Task: estimate the r²SCAN result for a neutral Pt-on-Al antisite in PtPdAgAl (P4mm) (32-atom cell, from the pure elements).
Answer: defect formation enthalpy ΔHf 2.29 eV

Q: What does r²SCAN give for a neutral Mg vacancy (8-fold site) in Sr2Mg6Zn3 (P31m) (33-atom cell, from the pure elements)?
A: The defect formation enthalpy ΔHf is 0.73 eV.

Q: What does DFT-LDA give for a neutral vacancy on the S sublattice (next to 3 Sb and 3 Sr) in Sr3Sb2S4Te2 (R-3m, #166) (relative to the pure elements, supercell of 33 atoms) (remark: doubtful: it includes the strain energy of another functional's geometry)?
A: The defect formation enthalpy ΔHf is 3.11 eV.

Task: estimate the HSE06+D3(BJ) result for a neutral vacancy on the Sb sublattice in YCu2Sb2S2O4 (I4/mmm, #139) (relative to the pure elements, supercell of 44 atoms) (remark: doubtful: it includes the strain energy of another functional's geometry).
Answer: defect formation enthalpy ΔHf 4.10 eV

Q: What does GGA-PBEsol give for a neutral interstitial Ar atom in KNaTeBr6 (P312, #149) (relative to the pure elements, supercell of 27 atoms)?
A: The defect formation enthalpy ΔHf is 0.27 eV.

Q: What does HSE give for a neutral Sn-on-Pd antisite defect (12-fold site) in Pd5SnGe (P4/mmm, #123) (relative to the pure elements, supercell of 28 atoms) (remark: doubtful: it includes the strain energy of another functional's geometry)?
A: The defect formation enthalpy ΔHf is 1.70 eV.

Task: estimate the WC result for a neutral vacancy on the Mg sublattice (site 3 of 3) in ordered Mg0.75Zn0.25O (C2/m, #12) (relative to the pure elements, supercell of 32 atoms) (remark: doubtful: it includes the strain energy of another functional's geometry).
Answer: defect formation enthalpy ΔHf 8.42 eV

Q: What does r2SCAN+SOC give for a neutral Zn interstitial in CaPt2ZnSi (P4/nmm) (30-atom cell, from the pure elements) (remark: doubtful: it includes the strain energy of another functional's geometry)?
A: The defect formation enthalpy ΔHf is 1.87 eV.

Task: estimate the GAM result for a neutral vacancy on the Sr sublattice in Sr2Au4AgSn3 (P-4m2, #115) (relative to the pure elements, supercell of 30 atoms) (remark: doubtful: it includes the strain energy of another functional's geometry).
Answer: defect formation enthalpy ΔHf 1.43 eV

Task: estimate the HSE result for a neutral vacancy on the P sublattice in Ta5Ni4P4 (P-1, #2) (relative to the pure elements, supercell of 26 atoms) (remark: doubtful: it includes the strain energy of another functional's geometry).
Answer: defect formation enthalpy ΔHf 4.37 eV

Q: What does r²SCAN give for a neutral B interstitial in YPd3AuB (P-31m) (36-atom cell, from the pure elements)?
A: The defect formation enthalpy ΔHf is 1.82 eV.

Q: What does MS1 give for the neutral Al self-interstitial in La2AlSi (Amm2, #38) (relative to the pure elements, supercell of 48 atoms) (remark: doubtful: it includes the strain energy of another functional's geometry)?
A: The defect formation enthalpy ΔHf is 1.84 eV.

Q: What does SevenNet-0 (machine-learned potential) give for a neutral Pt-on-Pd antisite in FePtPdNi (I-4m2) (32-atom cell, from the pure elements)?
A: The defect formation enthalpy ΔHf is -0.20 eV.

Q: What does r²SCAN give for a neutral P vacancy in NbRhP (Pnma) (24-atom cell, from the pure elements)?
A: The defect formation enthalpy ΔHf is 2.98 eV.

Task: estimate the r²SCAN result for a neutral interstitial C atom in RhZn7 (Fm-3m, #225) (32-atom supercell, Zn-rich conditions) (remark: doubtful).
Answer: defect formation enthalpy ΔHf 2.89 eV

Q: What does SevenNet-l3i5 (machine-learned potential) give for a neutral In-on-Al antisite (site 2 of 3) in InAl5 (P4/mmm) (54-atom cell, In-rich)?
A: The defect formation enthalpy ΔHf is 0.61 eV.